| Crystal | System | Theory | Remark | Core-level Cu 2p3/2 binding energy (from the Fermi level, calibrated to one measured line) [eV] | Core-level Cu 2p3/2 binding-energy shift (relative to the substrate's own line) [eV] | Initial-state part of the Cu 2p3/2 shift (relative to the substrate's own line) [eV] | Final-state (screening) part of the Cu 2p3/2 shift (relative to the substrate's own line) [eV] |
|---|---|---|---|---|---|---|---|
| clean Cu(111) surface | surface Cu atom (bonded to 9 Cu, and to Cl of the adsorbate; level with the adsorbate-free surface's top heavy atom; one of 9 alike) beside the adsorbed product of the step MoCl3* → MoCl2* + Cl* (earlier: MoCl5 dissociates at its bond to Cl, then the fragment gives Cl to the face), areal coverage of 1.14 per square nanometer | r2SCAN ΔSCF on r2SCAN+rVV10 geometries | its lab check passed, but had no case like this; the product may have lower forms | 932.65 | -0.16 | -0.37 | 0.21 |